Computed values

[SCAN] Al2AsP [P-4m2, tetragonal]: energy of mixing from AlP and AlAs in the F-43m structure = 7.248 meV/atom